DFT results

## Sc2AlGaO6 (R3)
GGA-PBEsol results
V/N: 10 Å³ per atom

## MoN (P63/mmc), neutral Mo vacancy (site 1 of 2), 32-atom cell
DFT-LDA results
mean radial shift ⟨Δr⟩ of the defect's first neighbours (negative if inward): 0.029 Å
maximum atomic displacement in the host lattice: 0.162 Å

## hexagonal TaInS2(11-20) surface (P-6m2), 5.0 Å film
GGA-PBE results
remark: doubtful
DOS within ~0.2 eV of EF: 0.542 states/eV per atom

## Ba2SrCdGe4Si (Cm)
GGA-PBE results
theoretical highest occupied to lowest unoccupied eigenvalue gap: 0.000 eV

## cubic Na5Li3O4 (P-43m)
GW (G0W0@PBEsol) results
theoretical energy band gap: 4.7 eV

## triclinic GaSiGe2 (P1)
PBE+D3(BJ) results
DOS within ~0.4 eV of EF: 0.365 states/eV per atom

## zinc-blende ZnSe(110) surface, 11.9 Å film
r²SCAN results
γ_surf: 0.4 J/m^2
measured: surface energy = 0.6 J/m² ((110) face, fracture energy, fracture experiments)

## VSiC2 (R3m), (11-20) surface, 6.2 Å film
DFT-LDA results
remark: doubtful
DOS within ~0.2 eV of EF: 0.352 states/eV per atom

## TaSn2S3Se3, sheet
r²SCAN results
remark: doubtful
E_vac − EF: 5.5 eV

## pyrite PdSe2(010) surface, 9.4 Å film
DFT-LDA results
⟨dNN⟩: 2.439 Å
film thickness measured between the outermost atomic centers: 7.648 Å
shortest interatomic distance d_min: 2.382 Å

## orthorhombic Ta2O5(010) surface (Cmmm), 19.4 Å film
GGA-PBE results
ionization potential (IP): 5.5 eV

## monoclinic WMoSeTe3 (Pm), 2D sheet, 3 layers
PBE0@PBE results
theoretical direct band gap: 1.808 eV

## monoclinic HfTiO4(010) surface (P21/m), 3.6 Å film
HSEsol results
remark: doubtful: the cells may differ in a second way, such as a distortion that only some of them made, so their differences needn't come from the stated change
ionization potential (IP): 9.0 eV

## FeOCl-type TiNBr
DFT-LDA results
theoretical direct band gap: 0.430 eV

## triclinic Zn4Sn4SbP7 (P1)
rSCAN results
remark: doubtful: it includes the strain energy of another functional's geometry
energy of mixing ΔE_mix (reference states: ZnSnSb2 and ZnSnP2, both in space group I-42d): 25.22 meV/atom

## tetragonal MgAg6Zn (P4/mmm), Al_Mg center, 1 in 4
PET-OMat-S (machine-learned potential) results
energy of substitution: 0.4 eV

## rhombohedral Si3C(11-20) surface (R3m), 6.6 Å film
GGA-PBEsol results
γ_surf: 1.1 J/m^2

## 2H-WTe2 (P63/mmc), sheet, 3 layers
optB88-vdW results
electron affinity: 3.9 eV

## 3R-WS2 (R3m), 2D sheet, 1 layer
DFT-LDA results
remark: doubtful: it includes the strain energy of another functional's geometry
E_f: -1.0 eV/atom

## β-AlGaO3
GGA-PBE results
E_f: -2.4 eV/atom

## BeCd2Te3 (P3m1), Bi substituting for Te (next to 3 Be and 1 Cd), 1 in 12
SevenNet-0 (machine-learned potential) results
energy of substitution: 1.4 eV

## tetragonal MgSnSe2 (P4/mmm)
GGA-PBE results
remark: doubtful: the cell and its end members may not have kept one structure
energy of mixing ΔE_mix (reference states: SnSe and MgSe, both in space group Fm-3m): 87.70 meV/atom

## LiNbO3 (C2/m)
GGA-PBEsol results
orientationally averaged effective hole mass (harmonic average): 1.481 m_e

## SnPbSeTe (P4/nmm), neutral Pb-on-Te antisite, 32-atom cell
rev-vdW-DF2 results
mean radial shift ⟨Δr⟩ of the defect's first neighbours (negative if inward): -0.032 Å
maximum atomic displacement in the host lattice: 0.094 Å